amorphous HfO2 with 6.7 OH/nm², reaction O-H* + Hf(MeCp)2Me(OMe) → O-Hf(MeCp)2(OMe)* + CH4 (Hf(MeCp)2Me(OMe) = methoxo(methyl)bis(methylcyclopentadienyl)hafnium) at a full inhibitor layer of bis(dimethylamino)dimethylsilane (bound by SiMe2(NMe2)2 + H* → SiC4H12N* + C2H7N; 1.7 per nm²), less one molecule per cell,, 1.19 nm² supercell, gas pressure 10 Pa by transition-state theory on r²SCAN+rVV10 (remark: not checked against measurements; a spectator ligand has slipped on or left its metal; one patch of a glass that a learned potential made; with estimated vibrations) → log10 of the prefactor of the reaction from the adsorbed state in s⁻¹ at 250 °C 10.1, lg(k/s⁻¹) for the reaction starting from the adsorbed state, 250 °C -5.1
clean Mo(110), bis(cyclopentadienyl)dihydridomolybdenum adsorbed on a full inhibitor layer of (dimethylamino)trimethylsilane (bound by SiMe3(NMe2) → SiC5H14N* + ½ H2; 2.0 per nm²), less one molecule per cell,, 1.54 nm² surface unit cell by transition-state theory on r²SCAN+rVV10 (remark: not checked against measurements; with estimated vibrations) → Arrhenius parameter E_a of molecular desorption at 250 °C 2.84 eV, log10 of the desorption prefactor of the molecularly adsorbed species in s⁻¹ at 250 °C 18.5, base-10 logarithm of the rate constant for desorption of the intact molecule in s⁻¹ at 150 °C -15.4, base-10 logarithm of the rate constant for desorption of the intact molecule in s⁻¹ at 250 °C -8.9, base-10 logarithm of the rate constant for desorption of the intact molecule in s⁻¹ at 350 °C -4.5
the gas-phase reaction Ti(NMe2)3(OtBu) → Ti(NMe2)3(OH) + Me2C=CH2 by transition-state theory on ωB97M-V (remark: not checked against measurements) → log10 of the high-pressure-limit unimolecular rate constant k∞ in s⁻¹ at 200 °C -13.9, log10 of the high-pressure-limit unimolecular rate constant k∞ in s⁻¹ at 300 °C -9.1, log10 of the high-pressure-limit unimolecular rate constant k∞ in s⁻¹ at 400 °C -5.7
bare Co(0001), reaction AcOH → C2H3O2* + H* (by C-H scission; AcOH = acetic acid), 0.84 nm² cell, gas at 10 Pa by transition-state theory on rev-vdW-DF2//r²SCAN+rVV10 (remark: this method missed its lab check on sticking probabilities; with estimated vibrations) → lg(k/s⁻¹) for the reaction starting from the adsorbed state, 250 °C 5.7
aluminium nitride in P6_3mc, ordered alloy with C on 1 of 8 Al sites, wurtzite, charge-neutral Al7CN8 supercell, space group P3m1, uniaxial tension along [0001], other stress components relaxed by DFT (r2SCAN) (remark: run without spin, though a magnetic state lies lower at the highest stress) → volumetric strain at a tensile strain of 8.4% 5.7 %
3-atom tantalum nucleus on the clean TiN(100) surface, most stable cluster geometry obtained, surface reaction not included by r²SCAN+rVV10 (remark: this method missed its lab check; the program warned about an electronic state) → E_(N−1) + E_1 − E_N (adsorbed clusters and isolated adatom) 2.28 eV
Si2H6 on the Si-terminated TiSi2(111) slab (Strukturbericht C54, initial Cl adatom density 10.3 per nm²), 1.36 nm² surface supercell by r²SCAN+rVV10//rev-vdW-DF2 (remark: the same calculation in rev-vdW-DF2 missed its lab check on clean surfaces; the surface itself rearranges; the layer rearranges into a lower form than its reference; an adsorbed state may be short-lived; it may split as it lands; the layer has a lower arrangement that the search missed; may include a further rebuilding of the surface; it binds differently on the clean surface) → change in E_ads with respect to the pristine surface (positive = less strongly bound) 0.32 eV
Σ59 (7-13)[11-2] symmetric tilt grain boundary in CsCl-type NiAl by r²SCAN + Landauer transport (remark: this method missed its lab check on pure metals' clean boundaries) → specific resistance (resistance × area) 0.701 fΩ m², mean reflection coefficient for electrons 41.5 %, Landauer conductance per unit area 0.5925 ×10¹⁵ S/m²
a-Ga2O3, O atom (bonded to 3 Ga; 3.59 Å from the defect) at an O vacancy (charge +2; the missing O was bonded to 3 Ga; nearest metals Ga at 1.8 Å, Ga at 2.2 Å, Ga at 2.4 Å, Ga at 2.4 Å and Ga at 3.2 Å) by DFT (r2SCAN) (remark: not checked against measurements; a learned potential made the glass; includes a lasting rearrangement of the glass; without the cell's charged background, about 0.2 eV higher per unit of positive charge; with the core hole its sign may differ) → O 1s BE shift (initial state only) vs. mean O BE of the defect-free film -0.42 eV, initial-state O 1s core-level binding energy shift relative to the same atom in the defect-free structure -0.45 eV
gas-phase reaction InMe2(NHMe) → InMe2 + NHMe by ωB97M(2)//PBE0-D3(BJ) (remark: not checked against measurements) → ΔH_diss(298 K) of the bond 295.3 kJ/mol
tetragonal P4mm BaTiO3(001) slab between two TiC(001) contacts held at the same potential, 17 cation planes thick, ending in BaO, rock-salt TiC strained to fit the film, abrupt single-domain model, planes counted from the interface that the polarization points away from by r²SCAN+rVV10 (remark: not checked against measurements; the electrode is strained by up to 8.2%) → out-of-plane polar cation–anion displacement δ_z in cation plane 7 0.13 Å, out-of-plane polar cation–anion displacement δ_z in cation plane 8 0.15 Å, out-of-plane polar cation–anion displacement δ_z in cation plane 9 0.13 Å, out-of-plane polar cation–anion displacement δ_z in cation plane 10 0.15 Å, out-of-plane polar cation–anion displacement δ_z in cation plane 11 0.13 Å, out-of-plane polar cation–anion displacement δ_z in cation plane 12 0.15 Å
CuCa2 in Pnma, geometry optimized at the r²SCAN level, axis convention b < a < c by DFT (PBEsol) (remark: without dispersion, so weakly bound layers or chains may lie too far apart) → ρ₀λ product along a (constant mean free path approximation) 25.0 ×10⁻¹⁶ Ω m², product of bulk resistivity and electron mean free path for current along b, with constant mean free path 19.3 ×10⁻¹⁶ Ω m², ρλ along the c axis at constant λ 20.1 ×10⁻¹⁶ Ω m², resistivity times electron mean free path (same λ for all states, from the directional mean of the conductivity) 21.2 ×10⁻¹⁶ Ω m²